compound	space group	theory	shear modulus μ [GPa]	elastic modulus (E) [GPa]
Na₃BS₃	C2/c	r²SCAN+rVV10	17	42
Zn₄O₃S	R3m	r2SCAN	38	103
CaV₂O₆	C2/m	r2SCAN	29	68
Ca₅Ni₂Sb	I4/mcm	r2SCAN	20	51
Zr₃InC₄	Pm3̄m	r2SCAN	133	328
BaNi₂(AsO₄)₂	R3̄	r²SCAN+U	45	112
GeSiTe₃	P1̄	r²SCAN+rVV10	6	16
NaCo₂(SeO₄)₂(OH)·H₂O	Cm	r²SCAN+U	32	82
Ru3Al2Si	Immm	r2SCAN	130	332
ZrNiAl	P6̄2m	r2SCAN	77	198
Na₂CuFeO₄	P2/m	r²SCAN+U	61	152
NiRh₃O₆	P2/m	r2SCAN	85	226
sodalite-type Ca₄Al₆O₁₃	-	r2SCAN	36	96
ordered Mg₀.₂₅Cd₀.₂₅Zn₀.₅Te	I4̄	r2SCAN	18	48
Ba₈HgN₄	R3̄m	r²SCAN+rVV10	7	19
K₃Hg₄F₁₂	Pm	r²SCAN+rVV10	12	32
half-Heusler MgAuSn	-	r2SCAN	32	85
AsTe₃	R3̄m	r²SCAN+rVV10	12	34
LiV₃O₈	P2₁/m	r²SCAN+rVV10	44	109
Y₃ScO₆	Ia3̄	r2SCAN	69	181
BiHg₂I₂	P1̄	r²SCAN+rVV10	7	18
Mn2FeSn3	Cmmm	r2SCAN	49	121
Zr₃Ga₂N	P4₁32	r2SCAN	83	209
YTlSn	Cmcm	r²SCAN+rVV10	27	70